crystal  theory  result
AgI(110) [F-43m]/InP(110) [F-43m] heterointerface  r2SCAN+rVV10 with HSE06 band edges  valence-band offset (AgI minus InP) -0.293 eV; conduction-band offset (AgI minus InP) 0.601 eV
RhF3(01-12) [R-3c]/GaN(10-10) [P6_3mc] heterointerface  r2SCAN+rVV10 with HSE06 band edges  valence-band offset (RhF3 minus GaN) -1.01 eV; conduction-band offset (RhF3 minus GaN) -1.00 eV
Ag2O3(010) [Fdd2]/ZrSe2(0001) [P-3m1] heterointerface  r2SCAN+rVV10 with HSE06 band edges  valence-band offset (Ag2O3 minus ZrSe2) -0.670 eV; conduction-band offset (Ag2O3 minus ZrSe2) 0.185 eV
SrS(100) [Fm-3m]/RbLaO2(10-14) [R-3m] heterointerface  r2SCAN+rVV10 with HSE06 band edges  valence-band offset (SrS minus RbLaO2) 0.146 eV; conduction-band offset (SrS minus RbLaO2) -1.18 eV